First-principles data

| compound | system | theory | QB(Pb) [e] | site-projected moment of Pb (Hirshfeld scheme) [Bohr magnetons] | total magnetic moment [Bohr magnetons] | distance of closest approach between Pb and Mo atoms [Å] |
|---|---|---|---|---|---|---|
| one Pb atom on a substrate-free 1H-MoTe2 single layer with an isolated Te vacancy in the upper atomic plane of Te | in its adsorbed configuration, reached from the upper face | r²SCAN+rVV10 | 0.29 | 0.19 | 2 | 3.05 |